When Sr<sub>6</sub>N<sub>3</sub>HI<sub>2</sub> (#164) is calculated with HSE06, the calculated direct gap E<sub>g</sub>^dir is 2.87 eV, the calculated band gap including spin-orbit coupling is 2.86 eV and the calculated spin-orbit-corrected direct band-gap energy is 2.86 eV.
We ran r2SCAN on Sm2Si2O7 (P-1) (remark: 4f levels left out) and found that its calculated direct gap E<sub>g</sub>^dir is 5.88 eV.
When NdPmAl<sub>2</sub>O<sub>6</sub> (#44) is calculated with HSE06 (remark: 4f levels left out), the calculated direct gap E<sub>g</sub>^dir is 5.37 eV.
We ran HSE06 on GdMo<sub>16</sub>O<sub>44</sub> (#1) and found that its calculated direct gap E<sub>g</sub>^dir is 0.62 eV.
We ran HSE06 on Ba4YSbO8 (Cmmm) and found that its calculated direct gap E<sub>g</sub>^dir is 4.90 eV, its calculated band gap including spin-orbit coupling is 4.69 eV and its calculated spin-orbit-corrected direct band-gap energy is 4.90 eV.
We ran HSE06 on NaCeSn<sub>2</sub>Cl<sub>8</sub> (#2) and found that its calculated direct gap E<sub>g</sub>^dir is 4.29 eV.
We ran HSE06 on C10H16Cl4CuN2 (P1) and found that its calculated direct gap E<sub>g</sub>^dir is 3.05 eV.
We ran HSE06 on monoclinic Ba<sub>2</sub>BiSbO<sub>6</sub> and found that its calculated direct gap E<sub>g</sub>^dir is 3.96 eV, its calculated band gap including spin-orbit coupling is 2.53 eV and its calculated spin-orbit-corrected direct band-gap energy is 3.68 eV.
When RbAl<sub>2</sub>F<sub>7</sub> (#10) is calculated with HSE06, the calculated direct gap E<sub>g</sub>^dir is 9.27 eV and the calculated band gap including spin-orbit coupling is 9.22 eV.
When FrRa<sub>2</sub>Co<sub>2</sub>F<sub>9</sub> (#160) is calculated with HSE06, the calculated direct gap E<sub>g</sub>^dir is 5.21 eV and the calculated band gap including spin-orbit coupling is 5.15 eV.
We ran HSE06 on Pd3(AsO4)2 (P-1) and found that its calculated direct gap E<sub>g</sub>^dir is 2.56 eV and its calculated band gap including spin-orbit coupling is 2.54 eV.
When Na3Sc2UTe6 (C2/m) is calculated with HSE06, the calculated direct gap E<sub>g</sub>^dir is 1.23 eV.
When CsCaVO<sub>4</sub> (#11) is calculated with HSE06, the calculated direct gap E<sub>g</sub>^dir is 5.68 eV and the calculated band gap including spin-orbit coupling is 5.64 eV.
When AgCuPtF6 (P42nm) is calculated with HSE06, the calculated direct gap E<sub>g</sub>^dir is 1.35 eV, the calculated band gap including spin-orbit coupling is 1.36 eV and the calculated spin-orbit-corrected direct band-gap energy is 1.38 eV.
We ran HSE06 on KBaMnO<sub>4</sub> (#62) and found that its calculated direct gap E<sub>g</sub>^dir is 3.59 eV.
When HgCd<sub>2</sub>F<sub>6</sub> (#136) is calculated with HSE06, the calculated direct gap E<sub>g</sub>^dir is 3.77 eV, the calculated band gap including spin-orbit coupling is 3.67 eV and the calculated spin-orbit-corrected direct band-gap energy is 3.67 eV.
When Rb<sub>2</sub>LiInH<sub>6</sub> (#225) is calculated with HSE06, the calculated direct gap E<sub>g</sub>^dir is 2.52 eV and the calculated band gap including spin-orbit coupling is 2.04 eV.
When C<sub>17</sub>H<sub>13</sub>BrClNO (#2) is calculated with HSE06, the calculated direct gap E<sub>g</sub>^dir is 3.65 eV and the calculated band gap including spin-orbit coupling is 3.53 eV.
When Mn<sub>2</sub>O<sub>3</sub>F (#63) is calculated with HSE06, the calculated direct gap E<sub>g</sub>^dir is 1.63 eV.
When Tm<sub>3</sub>U<sub>2</sub>O<sub>10</sub> (#12) is calculated with HSE06 (remark: 4f levels left out), the calculated direct gap E<sub>g</sub>^dir is 1.76 eV.
When SrZr(PO4)2 (C2/m) is calculated with r2SCAN, the calculated direct gap E<sub>g</sub>^dir is 4.71 eV.
We ran HSE06 on C2H5N3O4S2 (P212121) and found that its calculated direct gap E<sub>g</sub>^dir is 5.31 eV and its calculated band gap including spin-orbit coupling is 5.29 eV.
We ran r²SCAN+rVV10 on K<sub>2</sub>SmHoTe<sub>4</sub> (#10) (remark: 4f levels left out) and found that its calculated direct gap E<sub>g</sub>^dir is 1.51 eV, its calculated band gap including spin-orbit coupling is 1.21 eV and its calculated spin-orbit-corrected direct band-gap energy is 1.21 eV.
We ran HSE06 on YAgSnS<sub>3</sub> (#11) and found that its calculated direct gap E<sub>g</sub>^dir is 1.90 eV, its calculated band gap including spin-orbit coupling is 1.86 eV and its calculated spin-orbit-corrected direct band-gap energy is 1.88 eV.